Computed values

With PBEsol on HSE06 bands+SOC, we obtain for ordered Ge0.5Si0.5C [P-4m2, tetragonal] (+3% biaxial strain in the (001) plane) (remark: doubtful) a direction-averaged μ_e at 300 K of 507.9 cm²/Vs, an electron mobility μ_n (avg. in strained plane, T = 300 K) of 694.5 cm²/Vs, an electron mobility perpendicular to the strained plane at 300 K of 134.6 cm²/Vs, a hole mobility μ_h at 300 K (averaged over directions) of 130.7 cm²/Vs, a μ_h (strain-plane average, 300 K) of 125.0 cm²/Vs and an out-of-plane hole mobility at 300 K (normal to the strain plane) of 142.0 cm²/Vs.
With PET-OMat-S (machine-learned potential), we obtain for strontium disilicide [R-3m, rhombohedral] a lowest optical phonon frequency at Γ (imaginary shown as negative) of 91.12 1/cm.
With DFT-r2SCAN, we obtain for Al3GaP2As2 [Pmm2, orthorhombic] (at 1.5 GPa) a volume per atom of 21.2 A^3/atom.
With DFT-PBEsol, we obtain for Ga2In2Cd4SrBa [Amm2, orthorhombic] a θ_D from elastic constants of 214.5 K.
With DFT-HSE06, we obtain for ZnCa3 [P-6m2, hexagonal] (remark: doubtful) a mean Fermi velocity ⟨v_F⟩ of 3.941 10⁵ m/s.
With revTPSS, we obtain for OsNbAs [F-43m, cubic] (remark: doubtful: the gap is so narrow that the bands may be inverted) an electron effective mass m* of 0.28 m0.
Calculations on zinc-blende beryllium sulfide (+3% biaxial strain in the (001) plane) with DFT-PBEsol yield a lowest optical phonon frequency at Γ (imaginary shown as negative) of 547.3 1/cm.
Calculations on CuSc2CrO6 [C2/m] with DFT-PBEsol (remark: doubtful) yield a ΔH_f of -2.40 eV/atom.
Calculations on In2Pd [Fm-3m, cubic] with DFT-HSE06 yield a volume per atom of 21.9 A^3/atom.
With DFT-HSE06, we obtain for NiRhLaCa [Amm2, orthorhombic] (remark: doubtful: it includes the strain energy of another functional's geometry) a ΔH_f of -0.45 eV/atom.
With DFT-PBEsol, we obtain for Ir7V [Fm-3m, cubic] a lowest optical phonon frequency at Γ (imaginary shown as negative) of 86.49 1/cm, a dimensionless electron–phonon coupling λ_el-ph of 0.392 and an electron mean free path at 300 K of 8.283 nm.
Calculations on In2Zr2Sc4ON [I4/mmm, tetragonal] with MACE-MPA-0 (machine-learned potential) yield an aggregate shear-wave velocity V_S of 3.453 km/s and a θ_D from elastic constants of 433.7 K.
Calculations on Pt4Nb [I4/m, tetragonal] with DFT-r2SCAN yield a density of states within about 0.2 eV of the Fermi energy of 0.970 states/eV per atom.
Calculations on Al2BAs3 [P3m1, trigonal] (+3% biaxial strain in the (0001) plane) with DFT-PBEsol yield a strain energy per atom of 17.46 meV/atom and an average in-plane stress (tensile positive) of 4.524 GPa.
With HSE03, we obtain for SnPb3S4 [C2/m, monoclinic] (+1.5% biaxial strain in the (001) plane, other dimensions held) a calculated direct band gap of 0.523 eV.
Calculations on ZrOSe [P4/nmm, tetragonal] with PET-MAD-S 1.6 (machine-learned potential) yield an isotropic average of the lattice thermal conductivity tensor at 300 K of 10.90 W/m·K, a lattice thermal conductivity perpendicular to the c axis at 300 K of 12.96 W/m·K, a lattice contribution to the c-axis thermal conductivity at 300 K of 6.794 W/m·K and a mean κ_lat of the monoisotopic crystal at T = 300 K of 11.53 W/m·K.